Calculated properties

## CaNi₄Ta₂ [C2/m]
DFT (r2SCAN) results
remark: the magnetic order is undecided
maximum atomic magnetic moment μ_max: 0.08 μ_B
spontaneous magnetization: 0.01 T
Fermi-level spin polarization magnitude: 1 %

## CoMg₂Se₃ [P3̄m1]
r2SCAN+rVV10 results
remark: the magnetic order is undecided
maximum atomic magnetic moment μ_max: 2.22 μ_B
spontaneous magnetization: 0.17 T
Fermi-level spin polarization magnitude: 21 %
energy by which FM order is favored over the best competing order: 0.0 meV per magnetic atom

## AgF₆Ti [P1̄]
DFT (r2SCAN) results
net magnetic moment μ: 0.00 μB per atom

## BY₅ [Pmmn]
DFT (r2SCAN) results
density: 4.43 g/cm^3
ΔE vs. competing phases: 21 meV/atom
E_coh: 4.60 eV atom⁻¹
DOS at EF: 0.75 per eV per atom

## CdFr₂MgNd₂Po₆ [Amm2]
r2SCAN+rVV10 results
modulus of elasticity in shear: 12 GPa
Young's modulus: 30 GPa

## As₃Fe₄La₈N₁₂SiTi₄ [P4mm]
DFT (r2SCAN) results
density: 6.31 g/cm^3
ΔE vs. competing phases: 49 meV/atom
E_coh: 5.81 eV atom⁻¹
DOS at EF: 0.06 per eV per atom

## AlLa₃O [Pm3̄m], (221)-oriented surface
r2SCAN+rVV10 results
surface energy: 1.24 J m-2

## Mn2SiO4 [R-3], (21-31) surface
DFT (r2SCAN) results
surface energy: 0.96 J m-2

## SnTa₄ [R3̄m]
DFT (r2SCAN) results
formation energy per atom: 0.02 eV atom⁻¹

## LaO₂Zr [P2₁2₁2]
DFT (r2SCAN) results
formation energy per atom: -2.92 eV atom⁻¹

## HfMgSe₃ [R3̄]
DD-r2SCANH with spin-orbit coupling results
DD-r²SCANH Eg(min. direct) − Eg(fundamental): 0.61 eV

## MoSc [P4/nmm]
DFT (r2SCAN) results
mean atomic volume: 19.6 Å³ per atom